First-principles data

Compound, Case, Functional, Remark, Result
a-Si3N4 with 4.3 NH2/nm² and 4.3 NH/nm², "reaction Ru(cymene)(chd) → Ru(cymene)* + chd (Ru(cymene)(chd) = (1,3-cyclohexadiene)(p-cymene)ruthenium), supercell area 1.16 nm², p_gas = 10 Pa", transition-state theory on r²SCAN+rVV10, this method missed its lab check on sticking probabilities; a lower path may exist; its edge-sharing tetrahedra may be unusually reactive; one patch of a glass that a learned potential made; the slab has a lower form, log10 of the prefactor of the reaction from the adsorbed state in s⁻¹ (250 °C) 12.5; log10 of the rate constant of the reaction from the adsorbed state in s⁻¹ (250 °C) -16.4
"hydroxylated monoclinic ZrO2(-111), with 4.5 bridging OH per nm², carrying the product of O-H* + Ru(cymene)(chd) → O-Ru(cymene)(chd·H)*", "reaction Ru(cymene)(chd·H)* + H2 → Ru(chd·H)(H2)* + cymene (with the co-reactant's H-H bond parted), surface cell area 1.33 nm²", r²SCAN+rVV10, the saddle covers only part of the step, "Ru-H distance at the transition state (a bond that the reaction forms) 2.28 Å; Ru-C distance at the transition state (a bond that the reaction breaks, shortest of 6) 2.18 Å; Ru-C distance at the transition state (a bond that the reaction breaks, longest of 6) 3.50 Å; lower bound on the transition state's imaginary frequency 133 cm-1"
amorphous SiO2 film surface with an areal OH density of 4.1/nm², "reaction O-[C3H9Si]* + TiBr4 → O-TiBr3* + [C3H9Si]Br at a full inhibitor layer of (dimethylamino)trimethylsilane (bound by SiMe3(NMe2) + H* → SiC3H9* + C2H7N; 2.8 per nm²), less one molecule per cell,, surface cell area 1.45 nm²", r²SCAN+rVV10, one patch of a glass that a learned potential made; the slab has a lower form, reacting Si-Br distance at the transition state 2.78 Å; reacting Ti-O distance at the transition state 2.07 Å; reacting Si-O distance at the transition state 2.18 Å; reacting Ti-Br distance at the transition state 2.51 Å
W(110) (clean surface), "reaction MoF6 → MoF5* + F* at a full inhibitor layer of butylphosphonic acid (bound by BuPO3H2 → PC4H10O3* + ½ H2; 5.4 per nm²), surface cell area 1.48 nm²", rev-vdW-DF2//r²SCAN+rVV10, "not checked against measurements; the inhibitors move aside, over an unknown barrier", reaction energy (from the separated reactants to the adsorbed products) 0.03 eV
amorphous TiO2 with adsorbed O-MoH(C5H5)2* (OH density 4.1 per nm²) from the reaction of molybdenocene dihydride with O-H* that releases H2, "reaction MoH(C5H5)2* + H2 → MoH2(C5H5)2* + H* (with that H on an atom that held the fragment, and then MoC10H12 leaves to the gas), supercell area 1.46 nm², p_gas = 10 Pa", transition-state theory on optB88-vdW//r²SCAN+rVV10, "not checked against measurements; an approximate top, which may be no true saddle; one patch of a glass that a learned potential made; with estimated vibrations", Arrhenius activation energy of the reaction from the adsorbed state (250 °C) 0.74 eV; log10 of the rate constant of the reaction from the adsorbed state in s⁻¹ (250 °C) 4.2; log10 of the reverse rate constant in s⁻¹ (250 °C) 2.8; log10 of the reaction probability per collision (250 °C) -7.9
amorphous HfO2 with 6.7 OH per nm², "reaction O-H* + HfCpCl3 → O-Hf(C5H5)Cl2* + HCl (HfCpCl3 = trichloro(cyclopentadienyl)hafnium) at a full inhibitor layer of acetic acid (bound by AcOH + OH* → C2H3O2* + H2O; 6.7 per nm²), less one molecule per cell,, 1.19 nm² cell", rev-vdW-DF2//r²SCAN+rVV10, "not checked against measurements; a surface atom is drawn up, over an unknown barrier; one patch of a glass that a learned potential made", reaction energy (from the separated reactants to the adsorbed products) 0.89 eV; reaction energy (from the separated reactants to the separated products) 1.22 eV
pristine TiN(100), "(1,3-cyclohexadiene)(p-cymene)ruthenium adsorbed on a full inhibitor layer of bis(dimethylamino)dimethylsilane (bound by SiMe2(NMe2)2 → SiC4H12N* + C2H6N*; 1.1 per nm²), surface cell area 1.78 nm²", rev-vdW-DF2//r²SCAN+rVV10, not checked against measurements, molecular adsorption energy (negative if bound) -0.70 eV
wurtzite-phase ZnO(0001) hydroxylated to a coverage of 5.6 bridge-bonded OH per nm², "reaction MoF6 → MoF5* + F*, surface cell area 1.08 nm²", rev-vdW-DF2//r²SCAN+rVV10, r2SCAN+rVV10 missed its lab check on barriers; other bonds change too; the polar slab has an unscreened field, transition-state energy (relative to the separated reactants) -2.62 eV
Cu(111) (clean surface), "reaction [C8H17S]* + RuO4 → [C8H17S]ORuO3* at a full inhibitor layer of 1-octanethiol (bound by OctSH → C8H17S* + ½ H2; 6.1 per nm²), supercell area 1.48 nm², p_gas = 10 Pa", transition-state theory on r²SCAN+rVV10, "not checked against measurements; from a constrained structure, not a true saddle; the top may be a constrained point on the way into the layer; with estimated vibrations", "log10 of the net rate per site in s⁻¹, ignoring competing reactions (150 °C) -17.1; log10 of the net rate per site in s⁻¹, ignoring competing reactions (250 °C) -13.7; log10 of the net rate per site in s⁻¹, ignoring competing reactions (350 °C) -11.4"
wurtzite CoO(0001) with 5.7 bridging OH per nm² (a model of cobalt's native oxide), "reaction Ru(tmm)(CO)3 → C7H5O3Ru* + H* (by C-H scission, and then H2O leaves to the gas; Ru(tmm)(CO)3 = tricarbonyl(trimethylenemethane)ruthenium) at a full inhibitor layer of (dimethylamino)trimethylsilane (bound by SiMe3(NMe2) + H* → SiC3H9* + C2H7N; 2.8 per nm²), less one molecule per cell,, 1.40 nm² cell, gas at 10 Pa", transition-state theory on HSE06-D3(BJ)//r²SCAN+rVV10, not checked against measurements; with estimated vibrations, "log10 of the net rate per site in s⁻¹, ignoring competing reactions (150 °C) -7.8; log10 of the net rate per site in s⁻¹, ignoring competing reactions (250 °C) -6.0; log10 of the net rate per site in s⁻¹, ignoring competing reactions (350 °C) -5.1"
bare Ru(0001), "bis(cyclopentadienyl)cobalt adsorbed on a full inhibitor layer of (dimethylamino)trimethylsilane (bound by SiMe3(NMe2) → SiC5H14N* + ½ H2; 1.9 per nm²), less one molecule per cell,, 1.57 nm² cell", transition-state theory on rev-vdW-DF2//r²SCAN+rVV10, not checked against measurements; with estimated vibrations, Arrhenius activation energy of molecular desorption (250 °C) 1.39 eV; log10 of the rate constant of molecular desorption in s⁻¹ (150 °C) 1.3; log10 of the rate constant of molecular desorption in s⁻¹ (250 °C) 4.5; log10 of the rate constant of molecular desorption in s⁻¹ (350 °C) 6.6
"bare cubic TaN(100), distorted", "pyridine adsorbed, 1.54 nm² cell, gas at 10 Pa", transition-state theory on r²SCAN+rVV10, not checked against measurements; a structure isn't fully relaxed; the ideal slab's distortion is peculiar to this cell, "log10 of the equilibrium fractional coverage by the intact molecule, ignoring reactions (250 °C) 0.0"
bare Rh(111), "reaction MoCl5 → MoCl4* + Cl* at a full inhibitor layer of butanethiol (bound by BuSH → C4H9S* + ½ H2; 7.0 per nm²), less one molecule per cell,, 0.99 nm² cell, gas at 10 Pa", transition-state theory on rev-vdW-DF2//r²SCAN+rVV10, "not checked against measurements; an inhibitor lifts off the surface, over an unknown barrier; each molecule is taken to wait as the bound ion; from a constrained structure, not a true saddle; includes a rearrangement of the surface; its electronic state is in doubt; r2SCAN+rVV10's magnetism here may be an artefact; the adsorbed precursor is ionized, so this holds only at about one per cell; the inhibitors move aside, over an unknown barrier; the reference layer relaxed to a lower form; the top may be a constrained point on the way into the layer; with estimated vibrations", "log10 of the net rate per site in s⁻¹, ignoring competing reactions (250 °C) -26.3; log10 of the net rate per site in s⁻¹, ignoring competing reactions (400 °C) -20.6; log10 of the net rate per site in s⁻¹, ignoring competing reactions (550 °C) -17.0"
amorphous WO3 with 4.1 × 10¹⁴ OH/cm² (model of W native oxide), "reaction O-[C6H11]* + MoO2Cl2 → O-MoOCl2(O[C6H11])* at a full inhibitor layer of 3-hexyne (bound by hexyne + H* → C6H11*; 2.7 per nm²), surface cell area 1.46 nm²", optB88-vdW//r²SCAN+rVV10, "not checked against measurements; a surface atom is drawn up, over an unknown barrier; from a constrained structure, not a true saddle; its electronic state is in doubt; one patch of a glass that a learned potential made", transition-state energy (relative to the separated reactants) 2.17 eV; activation barrier (from the adsorbed state) 2.83 eV
amorphous InGaZnO4 with 6.9 OH per nm², "reaction O-H* + Ru(dmbd)(CO)3 → O-Ru(CO)3(dmbd·H)* (Ru(dmbd)(CO)3 = tricarbonyl(2,3-dimethylbutadiene)ruthenium), 1.16 nm² cell, gas at 10 Pa", transition-state theory on r²SCAN+rVV10, this method missed its lab check on sticking probabilities; a lower path may exist; one patch of a glass that a learned potential made; the slab has a lower form; with estimated vibrations, log10 of the prefactor of the reaction from the adsorbed state in s⁻¹ (250 °C) 11.7; log10 of the rate constant of the reaction from the adsorbed state in s⁻¹ (250 °C) -4.2
"amorphous MoO3 with 4.1 OH per nm² (a model of molybdenum's native oxide), carrying the product of Ru(PhEt)(Et-chd) → Ru(PhEt)* + Et-chd", "reaction Ru(PhEt)* + H2 → Ru(H2)* + PhEt, supercell area 1.46 nm², p_gas = 10 Pa", transition-state theory on optB88-vdW//r²SCAN+rVV10, "not checked against measurements; a lower path may exist; a structure isn't fully relaxed; from a constrained structure, not a true saddle; includes a rearrangement of the surface; its electronic state is in doubt; one patch of a glass that a learned potential made; the precursor's own reaction is doubtful; with estimated vibrations", "log10 of the net rate per site in s⁻¹, ignoring competing reactions (150 °C) -7.2; log10 of the net rate per site in s⁻¹, ignoring competing reactions (250 °C) -4.1; log10 of the net rate per site in s⁻¹, ignoring competing reactions (350 °C) -2.2; log10 of the net rate per site in s⁻¹, ignoring competing reactions (450 °C) -1.0"
"disordered RuO2 layer on Ru(0001), with 3.8 OH per nm² (a model of ruthenium's native oxide), carrying the product of O-H* + MoOCl4 → O-MoOCl3* + HCl", "H2 adsorbed, 1.57 nm² cell", RPBE//r²SCAN+rVV10, not checked against measurements; its electronic state is in doubt; one patch of a glass that a learned potential made, molecular adsorption energy (negative if bound) 0.10 eV
Mo(110) (clean surface), "reaction AlCl3 → AlCl2* + Cl* at a full inhibitor layer of butanethiol (bound by BuSH → C4H9S* + ½ H2; 5.9 per nm²), less one molecule per cell,, supercell area 1.54 nm², p_gas = 10 Pa", transition-state theory on r²SCAN+rVV10, "not checked against measurements; from a constrained structure, not a true saddle; the top may be a constrained point on the way into the layer; with estimated vibrations", "log10 of the net rate per site in s⁻¹, ignoring competing reactions (150 °C) -3.4; log10 of the net rate per site in s⁻¹, ignoring competing reactions (250 °C) -2.7; log10 of the net rate per site in s⁻¹, ignoring competing reactions (350 °C) -2.3"
H-passivated Ge(100)-2×1 surface (one H per dimer atom) relative to amorphous SiO2 with 4.1 OH groups per nm², "initial uptake of (tert-butyl)phosphine with no inhibitor, precursor partial pressure 10 Pa", transition-state theory on optB88-vdW//r²SCAN+rVV10 (no better than guessing on published processes), "r2SCAN+rVV10 missed its lab check on sticking probabilities; first steps on ideal surfaces, not a film's selectivity; one patch of a glass that a learned potential made; the limits are for a further step that takes 1 s or no time; the slab has a lower form; this approach missed its lab check on selectivity; uptake on SiO2 may be too low", lower limit of log10 of the uptake rate on H-terminated Ge over that on SiO2 (400 °C) 3.0; lower limit of log10 of the uptake rate on H-terminated Ge over that on SiO2 (500 °C) 2.7; lower limit of log10 of the uptake rate on H-terminated Ge over that on SiO2 (600 °C) 3.5; upper limit of log10 of the uptake rate on H-terminated Ge over that on SiO2 (400 °C) 10.0; upper limit of log10 of the uptake rate on H-terminated Ge over that on SiO2 (500 °C) 8.9; upper limit of log10 of the uptake rate on H-terminated Ge over that on SiO2 (600 °C) 8.0
amorphous Al2O3 film surface with an areal OH density of 7.2/nm², "WF6 adsorbed on a full inhibitor layer of (dimethylamino)trimethylsilane (bound by SiMe3(NMe2) + H* → SiC3H9* + C2H7N; 2.7 per nm²), supercell area 1.11 nm², p_gas = 10 Pa", transition-state theory on rev-vdW-DF2//r²SCAN+rVV10, not checked against measurements; one patch of a glass that a learned potential made; the slab has a lower form; with estimated vibrations, "log10 of the equilibrium fractional coverage by the intact molecule, ignoring reactions (400 °C) -10.9"
Co(0001) (clean surface), "reaction CoCp(CO)2 → Co(C5H5)(CO)* + CO* (CoCp(CO)2 = dicarbonyl(cyclopentadienyl)cobalt) at a full inhibitor layer of aniline (bound by aniline → C6H6N* + ½ H2; 2.0 per nm²), surface cell area 1.47 nm²", r²SCAN+rVV10, "not checked against measurements; the inhibitors move aside, over an unknown barrier; the top may be a constrained point on the way into the layer", "transition-state energy (relative to the separated reactants) -0.47 eV; shift of the transition-state energy by the inhibitor (inhibited less uninhibited surface, each at its best site) 2.06 eV"
hexagonal-phase La2O3(0001) hydroxylated to 10.0 OH groups/nm², "reaction O-H* + HfCp(NMe2)3 → O-Hf(NMe2)3* + CpH (HfCp(NMe2)3 = (cyclopentadienyl)tris(dimethylamido)hafnium), supercell area 1.20 nm², p_gas = 10 Pa", transition-state theory on ωB97M-V//r²SCAN+rVV10, "r2SCAN+rVV10 missed its lab check on sticking probabilities; a lower path may exist; includes a rearrangement of the surface; other bonds change too; the slab has a lower form; the surface has many forms, and lower ones may exist; with estimated vibrations", log10 of the rate constant of the reaction from the adsorbed state in s⁻¹ (250 °C) 6.9
bare Cu(111) vs. bare amorphous HfO2, "initial uptake of tetrakis(tert-butoxo)hafnium with no inhibitor, precursor partial pressure 10 Pa", transition-state theory on optB88-vdW//r²SCAN+rVV10 (no better than guessing on published processes), "r2SCAN+rVV10 missed its lab check on sticking probabilities; first steps on ideal surfaces, not a film's selectivity; one patch of a glass that a learned potential made; the limits are for a further step that takes 1 s or no time; this approach missed its lab check on selectivity; uptake on bare HfO2 may be too high", lower limit of log10 of the uptake rate on Cu(111) over that on bare HfO2 (250 °C) -4.0; lower limit of log10 of the uptake rate on Cu(111) over that on bare HfO2 (350 °C) -6.5; upper limit of log10 of the uptake rate on Cu(111) over that on bare HfO2 (250 °C) -1.0; upper limit of log10 of the uptake rate on Cu(111) over that on bare HfO2 (350 °C) -2.1
"Si(110), with one H on each top Si atom", "reaction Si-H* + HfCl4 → Si-HfCl3* + HCl, 1.25 nm² cell, gas at 10 Pa", transition-state theory on optB88-vdW//r²SCAN+rVV10, r2SCAN+rVV10 missed its lab check on sticking probabilities; with estimated vibrations, log10 of the rate constant of the reaction from the adsorbed state in s⁻¹ (250 °C) -8.5
"Si0.5Ge0.5(100)-(2×1), with one Cl on each dimer atom", "reaction GeCl4 → GeCl3* + Cl* (opening one of the surface's Si-Ge bonds), 1.22 nm² cell", rev-vdW-DF2//r²SCAN+rVV10, not checked against measurements; one random arrangement of the alloy, reaction energy (from the separated reactants to the adsorbed products) 0.68 eV